According to r2SCAN-D4//ωB97X-D3(BJ), the gas-phase dissociative ionization e⁻ + ReOCl3 → ReOCl2 + Cl⁺ + 2 e⁻ (remark: not checked against measurements) has a thermochemical threshold energy at 0 K of 16.36 eV.
At the B2GP-PLYP-D3(BJ)//ωB97X-D3(BJ) level, the electron-induced dipolar dissociation of gaseous SF<sub>2</sub>Cl into Cl⁻ and SF<sub>2</sub>⁺ (remark: not checked against measurements) shows a thermochemical threshold energy at 0 K of 7.48 eV.
According to PBE0-D3(BJ)//ωB97X-D3(BJ), the gas-phase ion-pair formation e⁻ + InH2Et → InHEt⁺ + H⁻ + e⁻ (remark: not checked against measurements) has a thermochemical threshold energy at 0 K of 8.42 eV.
At the ωB97M-V//ωB97X-D3(BJ) level, the gas-phase dissociative electron attachment e⁻ + MgF → Mg + F⁻ (remark: not checked against measurements) shows a thermochemical threshold energy at 0 K of 0.92 eV.
At the B2GP-PLYP-D3(BJ)//ωB97X-D3(BJ) level, e + PO<sub>2</sub>F → F + PO<sub>2</sub>+ + 2e (dissociative ionization, gas phase) (remark: not checked against measurements) shows a thermochemical threshold energy at 0 K of 15.77 eV.
At the ωB97M-V//ωB97X-D3(BJ) level, the gas-phase dissociative ionization e⁻ + 2-C4F6 → CF3CCCF2⁺ + F + 2 e⁻ (parent molecule: hexafluoro-2-butyne) shows a thermochemical threshold energy at 0 K of 13.48 eV.
According to B2GP-PLYP-D3(BJ)//ωB97X-D3(BJ), the gas-phase ion-pair formation e⁻ + InMeCl2 → InMeCl⁺ + Cl⁻ + e⁻ (remark: not checked against measurements) has a thermochemical threshold energy at 0 K of 7.30 eV.
According to ωB97M-V//ωB97X-D3(BJ), the gas-phase dissociative ionization e⁻ + ScHEt2 → ScHEt + C2H5⁺ + 2 e⁻ (remark: not checked against measurements) has a thermochemical threshold energy at 0 K of 10.86 eV.
At the ωB97M-V//ωB97X-D3(BJ) level, the gas-phase dissociative ionization e⁻ + SbBr → Sb⁺ + Br + 2 e⁻ (remark: not checked against measurements; an atom's spin-orbit lowering may be too small) shows a thermochemical threshold energy at 0 K of 11.16 eV.
According to B2GP-PLYP-D3(BJ)//ωB97X-D3(BJ), the gas-phase dissociative electron attachment e⁻ + TaF3(OH) → TaF3 + OH⁻ (remark: not checked against measurements) has a thermochemical threshold energy at 0 K of 3.01 eV.
According to ωB97M-V//ωB97X-D3(BJ), the gas-phase ion-pair formation e⁻ + GeMe2(NH2)2 → GeMe2(NH2)⁺ + NH2⁻ + e⁻ (remark: not checked against measurements) has a thermochemical threshold energy at 0 K of 8.97 eV.
At the ωB97M-V//ωB97X-D3(BJ) level, the gas-phase dissociative ionization e⁻ + Nb(NtBu)Br2 → Nb(NtBu)Br + Br⁺ + 2 e⁻ (remark: not checked against measurements) shows a thermochemical threshold energy at 0 K of 15.94 eV.
According to PBE0-D3(BJ)//ωB97X-D3(BJ), the reaction GaH<sub>2</sub>Br(g) + e⁻ → GaH<sub>2</sub>⁻(g) + Br(g) (remark: not checked against measurements) has a thermochemical threshold energy at 0 K of 2.83 eV.
At the B2GP-PLYP-D3(BJ)//ωB97X-D3(BJ) level, the gas-phase dissociative ionization e⁻ + AlCl(OH) → AlCl⁺ + OH + 2 e⁻ (remark: not checked against measurements) shows a thermochemical threshold energy at 0 K of 12.56 eV.
According to ωB97M-V//ωB97X-D3(BJ), the gas-phase dissociative electron attachment e⁻ + V(O)Me2 → V(O)Me + CH3⁻ (remark: not checked against measurements) has a thermochemical threshold energy at 0 K of 2.39 eV.
At the CCSD(T)//ωB97X-D3(BJ) level, the reaction CoHCl<sub>2</sub>(g) + e⁻ → CoCl<sub>2</sub>⁻(g) + H(g) (remark: not checked against measurements; spin-contaminated) shows a thermochemical threshold energy at 0 K of -1.24 eV.
At the B2GP-PLYP-D3(BJ)//ωB97X-D3(BJ) level, the fragmentation of gaseous Ru(CO)<sub>2</sub>(PF<sub>3</sub>) into Ru(CO)<sub>2</sub> and PF<sub>3</sub>⁻ upon electron capture (remark: not checked against measurements) shows a thermochemical threshold energy at 0 K of 2.04 eV.
According to PBE0-D3(BJ)//ωB97X-D3(BJ), the gas-phase dissociative electron attachment e⁻ + c-C3F6O → C2F3O (SMILES F[C]1OC1(F)F) + CF3⁻ (parent molecule: hexafluoropropylene oxide) (remark: not checked against measurements) has a thermochemical threshold energy at 0 K of 2.49 eV.
At the ωB97M-V//ωB97X-D3(BJ) level, the gas-phase dissociative ionization e⁻ + HfCp(OMe) → HfCp + OCH3⁺ (rearranged) + 2 e⁻ (remark: not checked against measurements; spin-contaminated) shows a thermochemical threshold energy at 0 K of 12.43 eV.
According to PBE0-D3(BJ)//ωB97X-D3(BJ), the gas-phase ion-pair formation e⁻ + CH2NH2 → NH2CH⁺ + H⁻ + e⁻ (parent molecule: aminomethyl radical) (remark: not checked against measurements) has a thermochemical threshold energy at 0 K of 10.71 eV.
At the ωB97M-V//ωB97X-D3(BJ) level, the gas-phase dissociative electron attachment e⁻ + ReO2Cl2 → ReOCl2⁻ + O (remark: not checked against measurements) shows a thermochemical threshold energy at 0 K of 3.46 eV.
At the PBE0-D3(BJ)//ωB97X-D3(BJ) level, gas-phase negative ion formation via e⁻ + ReO<sub>2</sub>Cl → ReOCl + O⁻ (remark: not checked against measurements) shows a thermochemical threshold energy at 0 K of 5.25 eV.
At the ωB97M-V//ωB97X-D3(BJ) level, the gas-phase DEA channel Al(O<sub>2</sub>CH) + e⁻ → Al⁻ + O<sub>2</sub>CH (remark: not checked against measurements) shows a thermochemical threshold energy at 0 K of 5.20 eV.
At the B2GP-PLYP-D3(BJ)//ωB97X-D3(BJ) level, the SiF<sub>3</sub>⁺ + OH⁻ channel in the electron-impact ion-pair dissociation of gas-phase SiF<sub>3</sub>(OH) (remark: not checked against measurements) shows a thermochemical threshold energy at 0 K of 13.25 eV.